Relaxed structures from a DFT study of interstitial H in amorphous In-Sn-Zn oxide (In:Sn:Zn = 4:1:1)

They can include metastable forms and reference structures, such as a clean host or a free molecule. Learned potentials proposed many of the starting structures, and made any amorphous part.

A periodic cell (HIn40O90Sn10Zn10, charge +1), relaxed in r2SCAN:
151
Lattice="12.4676 0 0 0 12.4676 0 0 0 12.4676" pbc="T T T"
In 6.714 12.437 0.168
O 4.52 0.041 0.713
Sn 4.165 2.093 0.736
O 1.145 7.326 0.831
O 2.045 1.853 0.911
In 10.558 3.486 0.972
O 0.064 12.012 1.024
O 3.701 4.166 1.097
O 6.781 10.568 1.136
O 9.667 9.178 1.2
O 2.8 10.498 1.161
Sn 10.81 10.818 1.191
O 6.767 4.437 1.293
In 1.057 9.489 1.516
O 12.184 4.829 1.566
O 9.009 6.699 1.62
In 6.205 8.544 1.63
In 1.664 3.898 1.792
O 7.635 0.674 1.931
O 11.166 1.82 2.009
Zn 9.49 1.058 2.413
In 4.896 5.268 2.393
O 3.863 7.045 2.445
In 0.694 0.887 2.459
Zn 1.98 6.804 2.469
O 4.72 2.171 2.633
Sn 7.996 5.289 2.644
In 4.036 11.399 2.645
O 9.712 4.231 2.845
O 11.96 10.108 2.794
O 9.736 11.584 2.847
O 6.451 6.605 2.954
O 11.473 7.314 2.986
Sn 9.664 8.173 2.953
O 5.059 9.544 3.015
In 7.561 11.101 2.994
O 7.781 8.93 3.28
In 6.556 1.741 3.445
O 1.385 2.649 3.399
O 1.679 8.549 3.377
O 2.612 0.243 3.556
In 11.657 5.35 3.58
O 1.404 5.372 3.652
O 5.758 12.117 3.788
O 7.284 3.89 4.111
In 3.68 8.427 4.148
O 8.563 1.51 4.233
O 4.134 4.373 4.173
O 8.865 6.511 4.22
In 3.367 2.149 4.268
In 11.173 11.249 4.484
O 0.081 0.418 4.572
In 12.43 8.433 4.55
O 10.25 9.194 4.707
O 3.397 10.479 4.841
O 11.469 3.73 4.886
In 7.021 7.642 4.851
In 9.313 3.399 4.974
H 9.174 5.986 5.04
Zn 0.404 2.342 5.251
O 7.563 11.008 5.285
O 5.333 2.019 5.365
Sn 2.577 5.12 5.359
In 1.846 11.741 5.446
In 5.402 10.68 5.463
O 3.128 7.009 5.554
In 5.788 4.09 5.715
O 11.844 6.672 5.652
O 5.359 8.59 5.722
O 0.306 10.199 5.673
O 2.229 3.096 5.825
In 8.187 0.442 5.979
O 6.398 6.047 6.018
O 10.044 11.872 6.219
O 9.56 5.162 6.298
In 8.95 9.99 6.49
O 8.249 7.998 6.58
O 2.883 0.604 6.758
O 9.311 2.125 6.754
In 11.709 4.664 6.821
In 10.23 7.254 6.799
O 4.103 4.805 6.869
O 1.315 5.197 7.032
In 4.703 6.92 7.094
In 4.938 0.979 7.195
O 12.042 2.607 7.277
O 5.177 11.356 7.405
O 7.103 3.881 7.545
In 10.941 0.854 7.571
Zn 7.716 5.835 7.55
O 10.481 9.149 7.638
O 0.199 12.229 7.594
O 7.049 0.86 7.681
In 12.421 10.13 7.84
In 2.731 3.537 7.978
O 2.17 10.624 8.178
O 3.179 7.638 8.373
Sn 8.195 2.388 8.474
O 4.572 2.539 8.541
O 8.127 10.34 8.516
In 1.962 0.241 8.648
O 6.038 6.344 8.719
O 9.258 6.585 8.712
O 0.237 8.265 8.712
In 1.377 6.469 8.788
Zn 8.812 8.514 8.943
Zn 5.73 4.251 9.008
O 11.807 5.08 8.953
Sn 3.41 9.434 9.093
O 9.568 0.759 9.23
O 1.547 2.281 9.173
In 6.238 11.109 9.22
Zn 12.103 3.055 9.251
O 9.719 3.401 9.405
O 2.72 4.975 9.483
O 5.316 9.204 9.602
O 11.487 10.777 9.77
O 6.988 2.666 10.046
Sn 10.063 5.28 10.135
O 4.55 12.217 10.137
In 9.312 11.193 10.209
Zn 5.141 1.675 10.3
In 5.709 7.106 10.629
In 11.723 8.677 10.556
O 9.461 9.034 10.689
O 1.746 0.031 10.827
O 11.921 1.695 10.839
O 0.932 6.973 10.803
O 7.393 11.879 10.783
Zn 9.956 1.886 10.896
O 2.682 9.59 10.933
O 5.636 4.781 10.962
In 1.507 2.222 11.32
O 3.621 2.565 11.294
O 8.391 5.438 11.279
In 12.227 12.005 11.346
In 3.513 4.817 11.394
O 10.828 6.888 11.429
O 11.22 4.357 11.598
O 3.974 6.839 11.709
Sn 7.217 3.761 11.842
Zn 2.409 7.863 11.787
In 3.312 11.421 11.777
O 1.478 4.354 12.103
O 10.149 11.922 12.07
Sn 0.045 5.852 12.215
In 8.913 7.626 12.208
O 6.031 2.06 12.343
O 8.932 2.703 12.333
O 6.815 7.82 12.251
O 12.185 9.776 12.322

A periodic cell (HIn40O90Sn10Zn10, charge +1), relaxed in HSE06:
151
Lattice="12.4676 0 0 0 12.4676 0 0 0 12.4676" pbc="T T T"
In 6.719 12.434 0.177
O 4.53 0.033 0.709
Sn 4.179 2.084 0.732
O 1.125 7.317 0.837
O 2.061 1.839 0.897
In 10.553 3.494 0.975
O 0.027 12.047 1.018
O 3.702 4.149 1.098
O 9.694 9.17 1.222
O 2.749 10.553 1.173
O 6.839 10.58 1.15
Sn 10.819 10.815 1.198
O 6.772 4.45 1.28
In 1.058 9.476 1.534
O 12.199 4.824 1.557
O 8.984 6.72 1.628
In 6.267 8.572 1.616
In 1.668 3.873 1.765
O 7.631 0.679 1.941
O 11.161 1.846 2.017
Zn 9.493 1.061 2.427
In 4.883 5.269 2.39
In 0.696 0.884 2.452
Zn 1.93 6.792 2.496
O 3.81 6.996 2.472
O 4.73 2.157 2.625
Sn 7.983 5.295 2.638
In 4.037 11.391 2.642
O 9.705 4.255 2.833
O 11.974 10.126 2.793
O 6.439 6.604 2.943
O 5.012 9.51 2.925
O 9.75 11.589 2.853
O 11.454 7.296 3.033
Sn 9.662 8.172 2.964
In 7.586 11.113 3.007
O 7.782 8.934 3.286
O 1.396 2.639 3.374
O 1.659 8.544 3.398
In 6.548 1.723 3.453
O 2.631 0.249 3.557
In 11.662 5.329 3.566
O 1.388 5.347 3.676
O 5.765 12.083 3.786
O 7.29 3.904 4.112
In 3.683 8.414 4.121
O 8.544 1.525 4.245
In 3.37 2.162 4.247
O 4.135 4.367 4.169
O 8.846 6.517 4.213
In 11.186 11.246 4.489
O 0.1 0.404 4.559
In 12.419 8.433 4.576
O 10.259 9.204 4.697
In 7.012 7.636 4.842
O 3.421 10.471 4.814
O 11.463 3.734 4.88
In 9.306 3.411 4.973
H 9.168 5.993 5.016
Zn 0.407 2.344 5.236
O 7.578 11.019 5.294
O 5.322 2.03 5.353
Sn 2.582 5.113 5.357
In 1.871 11.729 5.41
O 3.149 6.993 5.536
In 5.412 10.677 5.47
In 5.79 4.1 5.704
O 11.85 6.702 5.703
O 5.357 8.595 5.684
O 0.318 10.207 5.688
O 2.237 3.091 5.814
In 8.204 0.449 5.982
O 6.381 6.06 6.022
O 10.05 11.878 6.216
O 9.58 5.165 6.271
In 8.953 10 6.503
O 8.249 8.018 6.552
O 9.318 2.139 6.75
O 2.881 0.561 6.76
In 11.71 4.669 6.811
In 10.199 7.248 6.783
O 4.102 4.798 6.858
O 1.318 5.192 7.029
In 4.685 6.918 7.086
In 4.938 0.987 7.176
O 12.034 2.612 7.276
O 5.233 11.39 7.39
O 7.102 3.901 7.54
O 7.053 0.915 7.64
In 10.929 0.866 7.579
Zn 7.684 5.86 7.57
O 10.488 9.136 7.629
O 0.162 12.222 7.647
In 12.416 10.132 7.861
In 2.74 3.539 7.971
O 2.171 10.618 8.223
O 3.153 7.634 8.351
Sn 8.192 2.409 8.458
O 4.568 2.526 8.529
O 8.131 10.342 8.531
In 1.943 0.231 8.636
O 6.008 6.355 8.725
O 9.255 6.587 8.704
In 1.366 6.461 8.791
O 0.272 8.306 8.781
O 11.798 5.083 8.944
Zn 5.733 4.24 9.009
Zn 8.862 8.529 8.956
Sn 3.364 9.396 9.132
O 9.557 0.778 9.226
O 1.571 2.272 9.165
Zn 12.141 3.067 9.236
In 6.217 11.076 9.236
O 9.698 3.426 9.394
O 2.713 4.963 9.477
O 5.278 9.195 9.582
O 11.466 10.779 9.798
O 6.995 2.675 10.037
Sn 10.065 5.288 10.13
In 9.3 11.201 10.227
O 4.558 12.198 10.163
Zn 5.144 1.661 10.295
In 5.711 7.088 10.642
In 11.723 8.696 10.592
O 9.471 9.034 10.711
O 1.732 0.02 10.822
O 11.935 1.709 10.832
O 0.95 6.931 10.81
O 7.377 11.85 10.794
Zn 9.966 1.938 10.863
O 5.641 4.774 10.963
O 2.705 9.569 10.98
In 1.526 2.2 11.31
O 3.63 2.559 11.3
O 8.398 5.443 11.271
In 3.512 4.798 11.381
O 10.841 6.888 11.423
In 12.206 12.025 11.35
O 11.207 4.371 11.604
O 3.976 6.809 11.693
Sn 7.221 3.762 11.837
Zn 2.41 7.83 11.813
In 3.296 11.428 11.783
O 1.478 4.334 12.097
O 10.145 11.897 12.082
Sn 0.051 5.837 12.208
In 8.928 7.62 12.212
O 6.83 7.833 12.235
O 6.038 2.057 12.34
O 8.937 2.729 12.322
O 12.196 9.78 12.347

A periodic cell (HIn40O90Sn10Zn10, charge +1), relaxed in r2SCAN:
151
Lattice="12.4676 0 0 0 12.4676 0 0 0 12.4676" pbc="T T T"
In 6.756 12.428 0.147
O 4.522 0.055 0.714
Sn 4.139 2.099 0.753
O 1.197 7.312 0.818
O 2.026 1.893 0.92
In 10.556 3.447 0.923
O 0.042 12.084 1.016
O 3.705 4.185 1.088
O 6.785 10.584 1.141
O 9.687 9.223 1.237
O 2.782 10.516 1.169
Sn 10.824 10.867 1.188
O 6.771 4.467 1.288
O 12.212 4.828 1.523
O 9.036 6.725 1.53
In 1.075 9.465 1.564
In 6.254 8.561 1.683
In 1.679 3.935 1.789
O 7.627 0.705 1.928
O 11.172 1.857 2.055
In 4.902 5.275 2.408
In 0.685 0.932 2.474
Zn 9.472 1.133 2.456
Zn 1.918 6.794 2.517
O 3.804 7.015 2.481
O 4.691 2.217 2.644
Sn 8.019 5.374 2.645
In 4.035 11.418 2.642
O 9.683 4.215 2.769
O 12.002 10.179 2.808
O 9.746 11.659 2.807
O 6.427 6.642 2.962
Sn 9.613 8.147 2.967
O 5.022 9.553 3.004
In 7.58 11.143 2.989
O 11.466 7.296 3.103
O 7.749 8.982 3.305
In 6.54 1.791 3.419
O 1.384 2.702 3.412
O 1.634 8.528 3.438
O 2.616 0.278 3.548
In 11.562 5.275 3.463
O 1.315 5.408 3.714
O 5.748 12.149 3.772
O 7.221 3.949 4.088
In 3.68 8.421 4.145
O 8.52 1.587 4.245
O 4.087 4.411 4.2
O 8.918 6.577 4.162
In 3.334 2.199 4.278
In 11.175 11.338 4.452
O 0.094 0.482 4.578
In 12.328 8.537 4.57
O 10.22 9.326 4.624
O 3.395 10.476 4.835
O 11.426 3.815 4.904
In 7.17 7.574 4.93
In 9.232 3.486 5.013
Zn 0.353 2.42 5.284
O 7.553 11.046 5.261
O 5.311 2.066 5.354
Sn 2.521 5.17 5.378
In 5.415 10.663 5.416
In 1.851 11.773 5.41
H 10.492 6.776 5.466
O 3.161 7.034 5.586
In 5.756 4.13 5.715
O 0.338 10.248 5.682
O 5.467 8.577 5.75
O 2.198 3.155 5.86
O 11.339 6.931 5.947
In 8.137 0.469 5.971
O 6.438 6.036 6.126
O 10.02 11.972 6.105
In 8.994 10.013 6.391
O 9.486 4.928 6.485
O 2.824 0.646 6.74
O 9.252 2.084 6.788
O 8.307 8.046 6.767
In 11.536 4.698 6.904
O 4.084 4.833 6.925
O 1.164 5.337 6.952
In 4.879 0.999 7.12
In 4.708 6.924 7.122
O 12.002 2.625 7.264
O 5.094 11.4 7.327
In 10.933 0.838 7.513
Zn 7.933 5.674 7.471
O 7.044 3.815 7.613
O 10.549 9.654 7.622
O 0.221 12.274 7.611
O 6.992 0.817 7.737
In 10.379 7.644 7.788
In 0.066 10.18 7.871
In 2.667 3.539 7.974
O 2.178 10.62 8.255
O 3.171 7.7 8.386
Zn 7.152 8.557 8.37
O 7.994 10.364 8.387
Sn 8.228 2.314 8.527
O 4.471 2.469 8.547
O 12.383 8.076 8.573
In 1.967 0.275 8.66
O 6.261 6.829 8.735
In 1.352 6.478 8.775
O 9.207 6.392 8.876
Zn 5.729 3.974 9.021
O 11.808 5.045 9.029
Sn 3.575 9.504 9.046
In 6.296 11.426 9.111
O 9.59 0.615 9.198
O 1.495 2.302 9.19
Zn 11.992 2.988 9.278
O 5.51 9.41 9.339
O 9.756 3.262 9.48
O 2.689 4.999 9.45
O 11.693 10.699 9.828
O 6.976 2.546 10.078
In 9.341 10.992 10.051
O 4.545 12.235 10.128
Sn 10.039 5.155 10.221
Zn 5.082 1.645 10.334
In 11.738 8.674 10.638
O 9.576 8.979 10.589
O 1.798 0.048 10.839
O 5.639 4.702 10.839
In 5.898 6.859 10.781
O 0.958 7.099 10.781
O 7.482 11.892 10.772
O 11.91 1.651 10.888
O 2.931 9.557 10.928
Zn 9.913 1.51 11.014
In 1.473 2.233 11.327
O 3.603 2.579 11.303
O 8.337 5.307 11.323
In 3.501 4.801 11.361
In 12.284 11.988 11.354
O 10.85 6.84 11.475
O 11.265 4.314 11.617
O 4.054 6.78 11.714
Zn 2.512 7.86 11.789
In 3.337 11.418 11.791
Sn 7.239 3.663 11.884
O 10.165 11.902 11.97
O 1.492 4.389 12.068
Sn 0.074 5.875 12.184
In 8.98 7.763 12.179
O 8.937 2.571 12.344
O 6.876 7.853 12.287
O 6.007 2.055 12.374
O 12.213 9.773 12.399

A periodic cell (HIn40O90Sn10Zn10, charge +1), relaxed in HSE06:
151
Lattice="12.4676 0 0 0 12.4676 0 0 0 12.4676" pbc="T T T"
In 6.756 12.42 0.16
O 4.527 0.047 0.7
Sn 4.151 2.09 0.748
O 1.186 7.304 0.821
O 2.04 1.879 0.905
In 10.548 3.466 0.943
O 0.013 12.112 1.009
O 3.701 4.168 1.089
O 6.841 10.586 1.149
O 2.74 10.564 1.169
Sn 10.837 10.862 1.2
O 6.779 4.478 1.279
O 9.711 9.22 1.278
O 12.229 4.833 1.524
O 9.016 6.744 1.544
In 1.079 9.46 1.572
In 6.294 8.576 1.677
In 1.678 3.91 1.755
O 7.626 0.706 1.935
O 11.17 1.883 2.064
In 4.888 5.277 2.4
In 0.684 0.93 2.466
Zn 9.476 1.131 2.465
Zn 1.88 6.787 2.538
O 3.764 6.975 2.502
O 4.704 2.205 2.633
Sn 8.006 5.385 2.648
In 4.031 11.407 2.634
O 9.682 4.249 2.77
O 12.021 10.2 2.814
O 9.762 11.663 2.814
O 6.412 6.641 2.948
O 4.976 9.521 2.92
Sn 9.605 8.141 2.993
In 7.606 11.147 2.994
O 11.445 7.281 3.155
O 7.746 8.987 3.316
In 6.534 1.768 3.425
O 1.394 2.699 3.384
O 1.622 8.529 3.446
O 2.634 0.288 3.545
In 11.582 5.261 3.466
O 1.308 5.393 3.739
O 5.756 12.116 3.755
O 7.23 3.96 4.092
In 3.683 8.408 4.125
In 3.336 2.219 4.248
O 4.09 4.41 4.197
O 8.881 6.588 4.163
O 8.501 1.596 4.26
In 11.183 11.342 4.462
O 0.111 0.472 4.562
In 12.322 8.559 4.574
O 10.225 9.337 4.622
O 3.415 10.471 4.797
O 11.423 3.809 4.902
In 7.155 7.576 4.933
In 9.23 3.49 5.009
O 5.302 2.082 5.338
Zn 0.36 2.416 5.277
O 7.57 11.058 5.263
Sn 2.525 5.168 5.379
In 5.425 10.663 5.402
In 1.877 11.764 5.374
H 10.521 6.781 5.482
O 3.18 7.021 5.575
In 5.755 4.145 5.699
O 5.456 8.582 5.711
O 0.355 10.261 5.69
O 2.21 3.153 5.85
In 8.15 0.472 5.981
O 11.353 6.947 5.972
O 6.425 6.046 6.138
O 10.028 11.98 6.11
In 8.992 10.022 6.407
O 9.506 4.929 6.465
O 2.813 0.607 6.745
O 9.257 2.09 6.793
O 8.288 8.068 6.766
In 11.539 4.684 6.903
O 4.083 4.832 6.915
O 1.165 5.326 6.954
In 4.87 1.02 7.093
In 4.698 6.922 7.126
O 11.996 2.619 7.269
O 5.143 11.458 7.27
In 10.92 0.841 7.532
Zn 7.952 5.676 7.451
O 7.055 3.826 7.609
O 10.568 9.637 7.585
O 6.998 0.847 7.72
O 0.188 12.272 7.671
In 10.393 7.648 7.794
In 0.059 10.186 7.889
In 2.677 3.539 7.966
O 2.168 10.6 8.297
O 3.147 7.685 8.375
Zn 7.134 8.567 8.368
O 8.003 10.377 8.409
Sn 8.221 2.323 8.516
O 4.475 2.469 8.53
O 12.376 8.078 8.608
In 1.958 0.257 8.655
In 1.336 6.465 8.781
O 6.23 6.85 8.767
O 9.231 6.389 8.863
Zn 5.74 3.959 9.016
O 11.796 5.032 9.03
Sn 3.539 9.462 9.078
In 6.281 11.436 9.088
O 9.579 0.629 9.207
O 1.529 2.288 9.184
O 5.471 9.455 9.242
Zn 12.044 3.001 9.265
O 2.67 4.983 9.446
O 9.733 3.272 9.486
O 11.686 10.688 9.847
O 6.981 2.541 10.075
In 9.308 11.009 10.102
O 4.533 12.233 10.119
Sn 10.029 5.159 10.224
Zn 5.083 1.635 10.326
O 9.578 8.999 10.625
In 11.73 8.684 10.659
O 1.779 0.031 10.836
O 5.632 4.667 10.845
In 5.946 6.787 10.818
O 0.961 7.078 10.789
O 7.44 11.879 10.777
O 11.93 1.666 10.875
Zn 9.93 1.617 10.959
O 2.973 9.534 10.966
In 1.495 2.205 11.317
O 3.611 2.571 11.309
In 3.49 4.783 11.347
O 8.304 5.294 11.283
In 12.254 12.001 11.353
O 10.849 6.846 11.48
O 11.236 4.339 11.64
O 4.072 6.742 11.695
Zn 2.527 7.821 11.805
In 3.325 11.423 11.785
Sn 7.239 3.651 11.886
O 10.164 11.87 11.991
O 1.482 4.375 12.057
Sn 0.072 5.873 12.183
In 9 7.799 12.211
O 8.945 2.598 12.347
O 6.894 7.856 12.284
O 6.015 2.048 12.377
O 12.216 9.767 12.422

A periodic cell (HIn40O90Sn10Zn10, charge -1), relaxed in r2SCAN:
151
Lattice="12.4676 0 0 0 12.4676 0 0 0 12.4676" pbc="T T T"
O 6.042 2.119 0.013
In 6.735 0.028 0.161
O 4.53 0.026 0.663
Sn 4.14 2.074 0.751
O 1.177 7.33 0.835
O 2.019 1.858 0.922
In 10.538 3.524 1.016
O 0.027 12.076 1.011
O 3.737 4.135 1.131
O 6.818 4.725 1.053
O 2.751 10.561 1.124
O 6.832 10.626 1.113
O 9.688 9.216 1.177
Sn 10.816 10.861 1.209
O 9.074 6.702 1.522
In 1.066 9.478 1.506
O 12.191 4.836 1.598
In 6.296 8.598 1.575
In 1.688 3.907 1.849
O 7.647 0.7 1.949
O 11.165 1.865 2.06
In 0.671 0.897 2.486
Zn 9.485 1.136 2.508
In 5.009 5.142 2.479
Zn 1.985 6.769 2.473
Sn 7.994 5.367 2.579
O 3.857 6.858 2.555
In 4.023 11.409 2.616
O 4.592 2 2.662
O 4.968 9.511 2.844
O 12.009 10.171 2.801
O 9.639 4.238 2.892
O 6.481 6.734 2.866
O 11.506 7.372 2.893
Sn 9.648 8.159 2.905
O 9.763 11.637 2.871
In 7.583 11.158 2.987
O 7.789 9.025 3.245
O 1.722 8.55 3.342
In 6.51 1.804 3.388
O 1.379 2.637 3.439
O 6.63 4.023 3.527
O 2.564 0.198 3.567
In 11.627 5.418 3.603
O 1.372 5.368 3.675
O 5.745 12.084 3.764
In 3.729 8.384 4.099
O 8.512 1.638 4.234
O 4.01 4.286 4.211
O 8.948 6.629 4.178
In 3.323 2.117 4.344
In 12.459 8.458 4.485
In 11.177 11.26 4.505
O 0.063 0.435 4.602
O 10.266 9.174 4.679
In 7.064 7.618 4.783
O 3.426 10.445 4.829
O 11.488 3.787 4.921
In 9.396 3.522 5.133
Zn 0.362 2.353 5.298
O 7.584 11.074 5.295
O 5.336 2.002 5.37
Sn 2.562 5.122 5.369
In 5.429 10.679 5.44
In 1.867 11.704 5.435
H 7.712 3.727 5.53
O 11.898 6.672 5.532
O 3.147 7.004 5.557
O 5.382 8.58 5.623
In 5.826 4.086 5.65
O 0.322 10.197 5.658
O 2.176 3.105 5.892
In 8.195 0.523 5.955
O 6.454 6.031 6.011
In 10.002 7.222 6.208
O 10.051 11.888 6.227
In 8.95 10.042 6.53
O 9.709 5.154 6.583
O 8.145 8.101 6.561
O 2.899 0.599 6.719
O 9.353 2.086 6.845
In 11.757 4.748 6.904
O 4.159 4.787 6.891
In 4.742 6.934 7.042
O 1.348 5.253 7.072
In 4.959 0.966 7.196
O 12.045 2.633 7.301
O 5.206 11.34 7.386
O 10.526 8.995 7.481
In 10.949 0.857 7.623
Zn 7.755 5.803 7.637
O 0.197 12.217 7.597
O 7.06 0.865 7.69
O 7.086 3.913 7.769
In 12.388 10.103 7.81
In 2.728 3.538 7.989
O 2.193 10.645 8.13
O 3.214 7.634 8.351
Sn 8.194 2.382 8.541
O 4.549 2.509 8.54
O 8.186 10.329 8.538
In 1.97 0.248 8.626
O 6.014 6.417 8.687
In 1.432 6.481 8.833
O 9.199 6.566 8.79
O 0.389 8.354 8.802
Zn 5.574 4.346 8.931
Zn 9.04 8.474 8.86
O 11.893 5.07 9.048
Sn 3.389 9.434 9.069
O 1.551 2.278 9.184
In 6.261 11.097 9.205
O 9.588 0.735 9.291
Zn 12.082 3.044 9.278
O 9.758 3.372 9.455
O 2.8 4.972 9.502
O 5.293 9.233 9.598
O 11.491 10.78 9.745
Sn 10.088 5.285 10.115
O 4.552 12.228 10.094
O 7.049 2.465 10.176
In 9.312 11.181 10.228
Zn 5.154 1.685 10.285
In 5.729 7.139 10.598
In 11.778 8.692 10.58
O 9.544 9.04 10.662
O 1.749 0.027 10.807
O 0.99 6.943 10.833
O 7.383 11.839 10.796
O 11.933 1.694 10.859
O 5.637 4.747 10.865
O 2.687 9.581 10.921
Zn 9.957 1.859 10.957
In 1.51 2.228 11.333
O 3.633 2.542 11.302
O 8.425 5.429 11.253
In 12.231 12.005 11.333
In 3.559 4.811 11.442
O 10.885 6.899 11.422
O 11.218 4.366 11.638
O 4.024 6.842 11.723
In 3.325 11.423 11.737
Sn 7.236 3.773 11.802
Zn 2.451 7.855 11.799
O 1.51 4.358 12.138
In 8.939 7.613 12.127
O 10.151 11.936 12.066
Sn 0.06 5.839 12.233
O 6.862 7.915 12.158
O 12.213 9.816 12.323
O 8.942 2.704 12.376

A periodic cell (HIn40O90Sn10Zn10, charge -1), relaxed in HSE06:
151
Lattice="12.4676 0 0 0 12.4676 0 0 0 12.4676" pbc="T T T"
In 6.728 0.01 0.17
O 4.531 0.022 0.669
Sn 4.149 2.067 0.747
O 1.171 7.325 0.838
O 2.03 1.849 0.913
In 10.534 3.533 1.025
O 12.463 12.104 1.01
O 3.737 4.12 1.131
O 6.827 4.696 1.062
O 2.707 10.612 1.138
O 6.857 10.626 1.127
O 9.703 9.22 1.194
Sn 10.823 10.858 1.217
O 9.035 6.729 1.526
In 1.07 9.472 1.515
O 12.206 4.838 1.595
In 6.322 8.607 1.574
In 1.689 3.888 1.827
O 7.633 0.7 1.958
O 11.157 1.885 2.069
In 0.667 0.897 2.482
Zn 9.48 1.135 2.517
In 5.003 5.136 2.478
Zn 1.975 6.766 2.486
Sn 7.984 5.372 2.577
O 3.845 6.83 2.573
In 4.022 11.401 2.62
O 4.606 1.998 2.652
O 4.919 9.484 2.769
O 12.024 10.186 2.802
O 9.635 4.267 2.877
O 6.477 6.732 2.861
O 11.487 7.369 2.902
Sn 9.637 8.161 2.905
O 9.77 11.638 2.874
In 7.591 11.163 2.996
O 7.782 9.03 3.25
O 1.718 8.548 3.349
In 6.508 1.809 3.391
O 1.385 2.632 3.418
O 6.617 4.032 3.529
O 2.58 0.209 3.573
In 11.65 5.425 3.601
O 1.376 5.351 3.683
O 5.746 12.053 3.767
In 3.737 8.378 4.085
O 8.493 1.655 4.241
O 4.003 4.284 4.208
O 8.933 6.643 4.17
In 3.326 2.135 4.32
In 12.451 8.475 4.474
In 11.182 11.26 4.51
O 0.074 0.425 4.59
O 10.273 9.179 4.663
In 7.06 7.614 4.781
O 3.443 10.442 4.814
O 11.484 3.804 4.92
In 9.404 3.542 5.143
Zn 0.365 2.362 5.286
O 7.592 11.085 5.305
O 5.323 2.018 5.363
Sn 2.564 5.119 5.369
In 1.884 11.699 5.407
H 7.737 3.821 5.488
O 11.903 6.698 5.519
O 3.17 6.99 5.543
In 5.435 10.68 5.454
In 5.816 4.101 5.638
O 5.385 8.588 5.601
O 0.332 10.205 5.665
In 8.208 0.533 5.95
O 2.183 3.102 5.886
O 6.434 6.044 6.016
In 10.007 7.242 6.164
O 10.05 11.893 6.221
O 8.16 8.109 6.539
In 8.94 10.055 6.548
O 9.739 5.19 6.581
O 2.895 0.559 6.735
O 9.362 2.1 6.835
O 4.147 4.784 6.877
In 11.759 4.753 6.906
In 4.727 6.926 7.045
O 1.341 5.257 7.063
In 4.96 0.978 7.183
O 12.038 2.633 7.3
O 5.253 11.375 7.382
O 10.526 9.003 7.464
O 7.067 0.917 7.649
In 10.938 0.863 7.623
Zn 7.753 5.817 7.639
O 0.162 12.203 7.639
O 7.097 3.921 7.745
In 12.385 10.094 7.826
In 2.741 3.533 7.984
O 2.19 10.632 8.181
O 3.185 7.633 8.336
Sn 8.197 2.397 8.524
O 4.553 2.501 8.537
In 1.943 0.235 8.619
O 8.184 10.326 8.551
O 5.989 6.413 8.695
In 1.419 6.471 8.838
O 9.177 6.556 8.828
O 0.377 8.358 8.84
Zn 5.608 4.326 8.941
Zn 9.079 8.47 8.86
O 11.884 5.067 9.049
Sn 3.358 9.402 9.105
O 1.572 2.266 9.178
In 6.244 11.069 9.227
O 9.584 0.742 9.282
Zn 12.113 3.051 9.268
O 9.746 3.386 9.447
O 2.78 4.955 9.496
O 5.268 9.22 9.574
O 11.482 10.771 9.77
Sn 10.088 5.283 10.124
O 4.571 12.208 10.134
O 7.058 2.494 10.156
In 9.306 11.179 10.238
Zn 5.164 1.673 10.292
In 5.731 7.116 10.608
In 11.77 8.701 10.611
O 9.546 9.031 10.673
O 1.738 0.014 10.805
O 0.997 6.915 10.838
O 7.378 11.82 10.805
O 11.948 1.699 10.852
Zn 9.965 1.895 10.93
O 5.645 4.737 10.875
O 2.718 9.563 10.964
In 1.523 2.207 11.327
O 3.633 2.537 11.308
O 8.437 5.418 11.271
In 12.216 12.013 11.338
In 3.557 4.788 11.425
O 10.895 6.896 11.431
O 11.212 4.375 11.651
O 4.021 6.809 11.698
In 3.312 11.43 11.749
Sn 7.245 3.766 11.806
Zn 2.453 7.825 11.814
O 1.51 4.344 12.136
In 8.94 7.604 12.124
O 10.154 11.907 12.069
Sn 0.065 5.829 12.231
O 6.862 7.911 12.153
O 12.221 9.818 12.343
O 8.951 2.716 12.371
O 6.039 2.099 12.451
